Simulation summary

triclinic Al2 Ga3 Zn1 (space group P-1)
functional: DFT-r2SCAN
electrons per atom (filled shells, Zn 3d): 9.9
band centre from the Fermi level (filled shells, Zn 3d): -7.84 eV
electrons per atom (filled shells, Ga 4s): 1.2
band centre from the Fermi level (filled shells, Ga 4s): -5.84 eV
electrons per atom (filled shells, Ga 4p): 2.2
band centre from the Fermi level (filled shells, Ga 4p): -4.17 eV

CaAl12O19 (space group P63mc)
functional: r2SCAN shifted to the HSE06 gap
refractive index at long wavelengths: 1.71
electronic permittivity: 2.93
refractive index at 589 nm: 1.73
birefringence at long wavelengths: 0.007
birefringence at 589 nm: 0.007
Abbe number: 77
expt.: CaAl12O19 (P63/mmc): refractive index 1.7 (single crystal, approximate, 1-2% Nd)

tetragonal Ni1 Sb2 U1 (space group P4/nmm)
functional: DFT-r2SCAN
sizes of spin moments (with spin-orbit coupling, U): 2.23 μB

monoclinic Ge4 Ta1 V1 (space group C2/m)
functional: DFT-r2SCAN
interband ε2 (3 eV): 23
interband ε2 (5 eV): 18

tetragonal Ag2 Mg1 S4 Sn1 (space group P-42m)
functional: DFT-r2SCAN
bulk modulus: 57 GPa

tetragonal Bi2 In1 Mg1 (space group P4/mmm)
functional: r2SCAN+rVV10
band centre from the Fermi level (filled shells, Bi 6p): -2.91 eV

orthorhombic Ga4 Pd1 Ru1 Y2 (space group Amm2)
functional: DFT-r2SCAN
permittivity at 633 nm (ε1): -0.01
permittivity at 633 nm (ε2): 16

monoclinic Ca1 O10 S3 (space group P21/c)
functional: DFT-r2SCAN
electrons per atom (filled shells, S 3p): 1.4
band centre from the valence band top (filled shells, S 3p): -6.53 eV
electrons per atom (filled shells, O 2p): 4.8
band centre from the valence band top (filled shells, O 2p): -3.06 eV

trigonal Ag1 F6 Li1 Rh1 (space group P-31c)
functional: DFT-HSE06
sizes of the largest moments within atomic spheres (Rh): 0.51 μB
sizes of the largest moments within atomic spheres (Ag): 0.15 μB

tetragonal Mn3 V5 (space group P4/mmm)
functional: DFT-r2SCAN
wavelength (dip in reflectance): 460 nm
reflectance (dip in reflectance): 54 %

C11H12N2O3S (space group P-1)
functional: r2SCAN+rVV10
mean electron effective mass: 6.00 electron masses

tetragonal Cs3 H5 Mg1 (space group I4/mcm)
functional: DFT-r2SCAN
distance to the next valence band: 1.00 eV